Relaxed structures from a DFT study of these cases:
- a Ga dangling bond (backed by three As) with Si in place of the Ga near the interface of Al2O3 on In0.5Ga0.5As(110)
- a Ga dangling bond (backed by three As) near the interface of Al2O3 on In0.5Ga0.5As(110)

They can include metastable forms and reference structures, such as a clean host or a free molecule. Learned potentials proposed many of the starting structures, and made any amorphous part.

A periodic cell (Al60As54Ga29H3In24O90Si, charge +1, net moment 1 μB), relaxed in HSE06:
261
Lattice="11.849 0 0 0 12.4576 0 0.4713 -0.3127 30.4117" pbc="T T T"
As 1.66 4.142 0.146
As 1.635 8.24 0.189
As 7.359 8.264 0.186
As 1.645 -0.003 0.306
As 7.815 4.138 0.426
Ga 3.107 6.203 0.487
Ga 9.072 1.906 0.649
Ga 8.898 6.456 0.663
Ga 8.948 10.023 0.729
Ga 2.736 10.309 0.827
As 7.75 12.279 0.827
Ga 2.773 2.114 0.874
H 8.575 12.291 2.101
In 0.233 4.136 2.352
In 0.284 8.224 2.436
In 6.128 4.171 2.498
In 6.069 8.218 2.472
In 0.179 12.369 2.486
As 10.501 2.038 2.626
As 4.476 2.123 2.629
As 4.453 6.17 2.58
As 10.45 6.203 2.557
As 10.467 10.249 2.639
As 4.421 10.264 2.613
In 5.855 12.403 2.695
Ga 9.016 2.021 4.645
As 1.702 4.121 4.573
As 7.677 4.109 4.616
Ga 9.049 6.19 4.632
As 1.752 8.221 4.617
As 7.646 8.246 4.586
As 1.739 12.402 4.617
Ga 3.076 2.058 4.693
Ga 3.138 6.156 4.654
Ga 3.082 10.311 4.693
Ga 9.009 10.319 4.653
As 7.615 12.405 4.666
In 0.139 -0.049 6.684
As 10.386 2.016 6.719
In 0.126 4.097 6.662
In 6.081 4.096 6.704
As 4.48 6.161 6.724
As 10.388 6.174 6.72
In 0.127 8.248 6.663
In 6.071 8.237 6.684
As 4.485 10.322 6.728
As 10.39 10.334 6.706
In 6.06 -0.043 6.77
As 4.464 2.033 6.753
As 1.728 -0.052 8.776
As 7.661 -0.048 8.837
Ga 3.08 2.038 8.813
Ga 9.033 2.022 8.804
As 1.701 4.101 8.772
As 7.666 4.092 8.799
Ga 3.081 6.17 8.758
Ga 9.029 6.173 8.799
As 7.668 8.248 8.771
As 1.718 8.251 8.752
Ga 3.091 10.324 8.766
Ga 9.025 10.333 8.768
In 11.983 -0.05 10.847
As 4.481 6.159 10.8
In 6.069 8.23 10.838
In 11.979 8.256 10.828
As 4.5 10.321 10.807
As 10.376 10.332 10.84
In 6.05 -0.031 10.902
As 4.456 2.03 10.897
As 10.381 2.022 10.9
In 6.076 4.088 10.877
In 11.985 4.089 10.876
As 10.391 6.171 10.893
Ga 3.132 6.159 12.843
Ga 3.138 10.32 12.846
Ga 8.929 10.353 12.845
As 1.769 -0.079 12.916
As 1.77 4.089 12.941
As 1.77 8.243 12.882
As 7.59 -0.021 13.02
Ga 3.131 2.012 12.994
Ga 9.001 2.02 12.975
As 7.632 4.108 13
Ga 9.012 6.181 12.963
As 7.614 8.239 12.958
In 11.87 -0.121 14.841
In 11.937 8.322 14.871
As 10.279 10.295 14.868
As 4.585 10.407 14.912
As 10.477 2.038 14.998
In 12.056 4.094 15.023
As 4.415 6.155 14.95
As 10.449 6.165 15.02
As 4.485 2.014 15.136
In 6.05 4.088 15.109
In 6.024 8.203 15.055
In 6.274 0.037 15.326
Ga 2.666 6.434 16.652
Si 3.032 10.331 16.666
As 1.708 -0.145 16.885
Ga 8.932 10.273 16.936
Ga 2.876 2.052 17.019
As 7.927 3.84 16.987
Ga 9.026 6.028 17.034
As 1.495 8.582 17.051
As 7.585 8.077 17.174
Ga 9.611 1.778 17.318
As 1.496 4.263 17.305
As 7.828 -0.008 17.456
H 7.126 3.988 18.263
O 3.556 6.627 18.321
O 10.332 9.978 18.296
O 10.822 2.831 18.468
O 3.393 1.456 18.892
O 9.964 5.552 18.873
O 10.513 0.487 18.994
O 4.968 4.061 19.141
Al 11.328 4.445 19.127
Al 10.968 11.336 19.221
Al 2.105 0.127 19.289
Al 3.782 5.283 19.41
O 5.108 9.066 19.511
Al 3.834 7.854 19.551
Al 7.024 8.453 19.604
Al 9.725 9.102 19.733
O 8.037 9.878 19.68
O 0.785 11.187 19.719
O 8.744 7.665 19.886
Al 11.172 1.82 19.965
Al 4.009 2.685 20.003
O 6.254 11.563 20.076
O 2.762 4.085 20.232
O 3.198 11.233 20.164
O 1.111 1.353 20.265
Al 8.98 6.031 20.268
O 2.261 8.344 20.32
O 5.92 2.296 20.425
Al 6.225 4.015 20.404
O 0.689 5.691 20.406
Al 4.852 10.607 20.36
O 7.327 5.389 20.538
O 4.505 6.519 20.501
Al 1.864 10.085 20.506
O 11.28 8.54 20.654
Al 6.298 0.672 20.776
O 10.928 3.599 20.753
O 10.061 10.738 20.763
Al 8.073 11.192 20.773
Al 0.767 7.381 20.91
O 8.031 0.518 21.113
O 6.646 7.966 21.361
Al 1.645 4.609 21.499
Al 5.907 6.328 21.594
O 10.657 1.175 21.673
O 3.531 2.139 21.675
Al 1.843 1.781 21.803
O 5.412 4.513 21.902
O 9.81 5.925 21.88
Al 11.176 9.94 21.974
O 5.202 0.394 22.072
O 1.189 9.955 22.135
O 4.953 10.175 22.112
Al 9.004 1.4 22.233
Al 10.195 4.192 22.257
O 7.741 10.475 22.397
O 1.123 3.197 22.52
O 8.732 3.129 22.61
Al 6.438 9.251 22.553
O 2.607 5.438 22.714
O 0.553 7.065 22.707
O 1.399 0.495 22.961
Al 4.8 1.958 23.003
Al 10.617 7.139 23.016
Al 11.451 0.413 23.057
O 5.177 6.593 23.164
O 10.416 8.869 23.173
Al 4.306 5.026 23.338
O 11.034 11.23 23.288
Al 4.735 11.598 23.252
O 8.937 0.424 23.707
O 11.123 4.384 23.728
Al 1.952 9.66 23.713
O 2.874 8.175 23.821
O 6.431 1.948 23.88
Al 1.952 6.613 23.92
O 4.26 3.409 24.039
Al 7.944 11.381 23.958
Al 7.575 3.281 24.115
O 3.19 10.89 24.136
O 4.069 0.724 24.161
O 6.125 8.719 24.177
O 6.243 11.678 24.179
Al 0.454 2.989 24.306
O 11.164 1.557 24.358
Al 4.51 7.644 24.399
Al 2.326 0.561 24.492
O 6.909 4.737 24.649
O 10.115 6.705 24.632
Al 10.707 10.03 24.594
O 3.582 6.021 24.902
O 0.683 9.676 24.903
O 8.86 10.266 24.948
O 2.049 2.235 24.954
Al 9.49 1.271 25.226
Al 5.981 0.644 25.28
O 8.802 2.905 25.348
Al 11.226 5.33 25.273
O 0.895 6.393 25.39
Al 3.681 2.786 25.578
O 7.71 0.449 25.945
O 12.081 3.834 25.863
Al 6.541 8.491 25.897
O 2.034 -0.203 26.04
Al 3.312 11.035 25.98
O 7.514 6.998 26.066
O 4.807 8.167 26.114
Al 9.261 7.021 26.163
O 5.003 1.799 26.332
Al 6.837 5.297 26.28
O 4.927 11.473 26.288
O 10.764 10.309 26.364
Al 3.766 5.609 26.637
O 2.979 3.985 26.733
O 10.185 5.638 26.762
O 2.51 9.71 26.814
Al 0.643 9.944 26.764
Al 8.976 10.09 26.777
O 10.075 1.407 26.871
O 7.127 9.81 26.904
O 5.357 5.431 27.061
Al 1.169 6.815 27.141
Al 8.972 3.042 27.151
Al 1.312 3.664 27.261
O 9.439 8.364 27.281
O 2.887 6.962 27.424
O 7.715 4.295 27.477
Al 3.725 8.564 27.504
O 12.14 8.274 27.577
Al 7.916 0.331 27.713
Al 5.752 10.73 27.671
Al 1.748 0.311 27.832
O 0.935 1.968 27.821
O 0.731 5.268 27.946
O 0.487 11.45 27.956
O 9.067 11.457 27.967
Al 4.953 1.201 28.078
O 3.391 0.529 28.228
Al 11.075 1.846 28.234
O 6.278 -0.131 28.28
O 8.031 1.978 28.262
O 10.393 3.497 28.306
Al 10.846 5.2 28.348
O 4.732 9.581 28.455
Al 10.655 8.248 28.616
Al 10.712 11.473 28.779
Al 6.943 3.305 28.851
O 5.423 2.556 29.022
O 10.504 6.599 29.344
O 10.687 0.7 29.493
O 10.573 9.806 29.483
H 4.654 5.9 29.749

A periodic cell (Al60As54Ga29H3In24O90Si), relaxed in HSE06:
261
Lattice="11.849 0 0 0 12.4576 0 0.4713 -0.3127 30.4117" pbc="T T T"
As 1.648 4.126 0.161
As 1.629 8.226 0.199
As 7.364 8.261 0.188
As 1.633 12.431 0.321
As 7.818 4.139 0.433
Ga 3.098 6.186 0.497
Ga 9.078 1.907 0.649
Ga 8.904 6.455 0.665
Ga 8.951 10.027 0.725
Ga 2.731 10.292 0.846
As 7.751 12.279 0.83
Ga 2.755 2.092 0.886
H 8.571 12.291 2.107
In 0.227 4.122 2.37
In 0.28 8.211 2.448
In 6.122 4.155 2.503
In 6.068 8.203 2.477
In 0.173 12.352 2.505
As 10.494 2.023 2.636
As 4.466 2.107 2.634
As 4.448 6.156 2.587
As 10.445 6.191 2.565
As 4.417 10.247 2.627
As 10.457 10.234 2.646
In 5.85 12.388 2.702
As 1.693 4.102 4.588
As 7.664 4.088 4.624
Ga 9.038 6.17 4.641
As 1.743 8.202 4.627
As 7.632 8.225 4.598
As 1.729 12.381 4.635
Ga 3.067 2.037 4.705
Ga 9.007 2 4.657
Ga 3.131 6.137 4.666
Ga 3.076 10.291 4.714
Ga 8.998 10.297 4.662
As 7.603 12.384 4.676
As 10.372 1.99 6.73
In 0.113 4.073 6.68
In 6.066 4.07 6.717
As 4.465 6.135 6.737
As 10.373 6.149 6.727
In 0.115 8.223 6.676
In 6.056 8.213 6.702
As 10.374 10.307 6.715
In 0.127 12.381 6.707
In 6.045 -0.07 6.785
As 4.447 2.007 6.765
As 4.468 10.297 6.752
As 1.704 -0.085 8.8
Ga 3.057 2.004 8.83
Ga 9.016 1.989 8.821
As 1.679 4.07 8.79
As 7.647 4.06 8.809
Ga 3.062 6.14 8.777
Ga 9.01 6.142 8.811
As 1.699 8.222 8.761
As 7.648 8.219 8.787
Ga 3.076 10.294 8.804
Ga 9.008 10.303 8.784
As 7.64 -0.079 8.852
As 4.46 6.126 10.812
In 11.96 8.222 10.846
In 6.021 -0.072 10.921
In 11.966 -0.09 10.887
As 4.425 1.99 10.906
As 10.356 1.98 10.915
In 6.044 4.046 10.887
In 11.958 4.051 10.901
As 10.366 6.136 10.898
In 6.043 8.203 10.86
As 4.465 10.285 10.854
As 10.351 10.296 10.852
Ga 3.106 6.13 12.862
As 1.744 8.209 12.886
Ga 3.137 10.279 12.941
Ga 8.892 10.323 12.858
As 1.745 -0.126 12.95
As 7.541 -0.065 13.044
Ga 3.099 1.965 13.015
Ga 8.968 1.967 12.996
As 1.749 4.054 12.956
As 7.593 4.055 13.004
Ga 8.963 6.129 12.961
As 7.584 8.2 12.974
In 11.894 8.267 14.869
As 10.261 10.265 14.854
In 11.893 12.282 14.931
As 10.477 1.985 14.985
In 12.025 4.063 15.038
As 4.375 6.121 14.973
As 10.399 6.118 14.991
As 4.456 1.958 15.145
In 5.995 4.049 15.11
In 5.986 8.182 15.075
As 4.473 10.316 15.054
In 6.192 -0.075 15.353
Ga 2.591 6.411 16.667
Ga 8.936 10.255 16.932
As 1.744 12.19 16.93
Ga 2.834 1.965 17.022
As 7.897 3.83 16.968
Ga 8.999 6.02 17.019
As 1.346 8.469 17.051
Si 3.122 10.126 17.052
As 7.575 8.064 17.183
Ga 9.558 1.78 17.278
As 1.478 4.205 17.317
As 7.815 -0.034 17.447
H 7.122 3.936 18.264
O 3.564 6.644 18.288
O 10.344 9.979 18.294
O 10.755 2.809 18.453
O 3.405 1.464 18.902
O 9.953 5.542 18.851
O 10.508 0.468 19.012
O 4.974 4.092 19.127
Al 11.304 4.416 19.07
Al 10.999 11.33 19.211
Al 2.116 0.136 19.302
Al 3.799 5.329 19.404
Al 3.856 7.926 19.465
Al 7.043 8.465 19.62
O 5.197 9.073 19.565
Al 9.742 9.113 19.736
O 8.057 9.888 19.689
O 0.802 11.187 19.754
Al 11.166 1.812 19.946
O 8.766 7.675 19.878
Al 4.017 2.715 19.986
O 6.276 11.591 20.078
O 2.783 4.118 20.226
O 1.112 1.372 20.259
Al 8.995 6.041 20.254
O 2.295 8.375 20.319
Al 4.872 10.632 20.349
O 3.219 11.3 20.26
O 5.935 2.327 20.414
Al 6.232 4.046 20.383
O 0.716 5.728 20.416
O 7.342 5.406 20.527
O 4.532 6.579 20.461
Al 1.91 10.111 20.524
O 10.949 3.611 20.726
O 11.286 8.547 20.674
Al 6.321 0.704 20.761
O 10.078 10.748 20.765
Al 8.096 11.217 20.763
Al 0.799 7.413 20.897
O 8.052 0.547 21.106
O 6.704 7.972 21.392
Al 1.657 4.639 21.484
Al 5.91 6.362 21.576
O 10.672 1.201 21.676
O 3.547 2.164 21.666
Al 1.857 1.805 21.786
O 5.413 4.546 21.884
O 9.832 5.941 21.867
Al 11.196 9.958 21.97
O 5.248 0.435 22.078
O 1.205 9.965 22.144
O 4.985 10.206 22.116
Al 9.021 1.424 22.228
Al 10.226 4.212 22.232
O 7.759 10.506 22.397
O 1.141 3.22 22.511
O 8.758 3.155 22.605
Al 6.462 9.272 22.551
O 2.616 5.458 22.714
O 0.575 7.099 22.711
Al 11.473 0.435 23.048
O 1.418 0.522 22.953
Al 4.82 1.991 22.988
Al 10.637 7.167 22.995
O 5.18 6.619 23.152
O 10.432 8.895 23.182
Al 4.762 11.63 23.241
Al 4.314 5.051 23.321
O 11.053 11.254 23.29
O 8.948 0.453 23.707
O 11.142 4.401 23.714
Al 1.967 9.683 23.713
O 2.891 8.202 23.834
O 6.452 1.989 23.883
Al 1.964 6.64 23.912
O 4.28 3.438 24.032
Al 7.96 11.406 23.95
Al 7.608 3.315 24.106
O 3.2 10.925 24.13
O 4.091 0.756 24.152
O 6.142 8.742 24.179
O 6.26 11.711 24.191
Al 0.474 3.009 24.289
O 11.185 1.575 24.355
Al 4.527 7.665 24.395
Al 2.35 0.576 24.479
O 6.94 4.766 24.648
O 10.131 6.722 24.615
Al 10.724 10.056 24.592
O 2.066 2.252 24.95
O 3.599 6.043 24.9
O 0.701 9.705 24.909
O 8.875 10.299 24.951
Al 9.516 1.298 25.22
Al 6.015 0.698 25.261
O 8.829 2.932 25.345
Al 11.242 5.35 25.255
O 0.911 6.412 25.387
Al 3.697 2.805 25.564
O 12.097 3.854 25.848
O 7.725 0.489 25.949
Al 6.557 8.512 25.895
O 2.056 -0.178 26.037
Al 3.321 11.047 25.971
O 7.531 7.019 26.068
Al 9.28 7.04 26.147
O 4.824 8.182 26.115
O 5.013 1.815 26.328
Al 6.856 5.318 26.28
O 4.929 11.472 26.301
O 10.778 10.325 26.368
Al 3.784 5.628 26.63
O 2.996 4.002 26.726
O 10.205 5.658 26.75
O 2.524 9.726 26.818
Al 0.658 9.959 26.764
Al 8.989 10.108 26.775
O 10.096 1.429 26.868
O 7.143 9.826 26.909
Al 8.988 3.058 27.148
O 5.375 5.447 27.059
Al 1.186 6.83 27.135
Al 1.326 3.68 27.242
O 9.455 8.379 27.273
O 2.903 6.978 27.424
O 7.731 4.31 27.477
Al 3.743 8.58 27.501
O 12.156 8.288 27.578
Al 7.924 0.349 27.712
Al 5.761 10.74 27.675
Al 1.762 0.334 27.814
O 0.947 1.989 27.814
O 0.749 5.281 27.94
O 0.503 11.472 27.952
O 9.079 11.477 27.965
Al 4.962 1.214 28.073
O 3.395 0.558 28.247
Al 11.089 1.866 28.235
O 6.288 -0.117 28.281
O 8.052 1.994 28.265
O 10.407 3.516 28.304
Al 10.863 5.218 28.337
O 4.75 9.584 28.465
Al 10.668 8.26 28.61
Al 6.959 3.319 28.848
Al 10.726 11.489 28.773
O 5.44 2.571 29.011
O 10.514 6.611 29.339
O 10.698 0.716 29.491
O 10.581 9.82 29.477
H 4.64 5.881 29.756
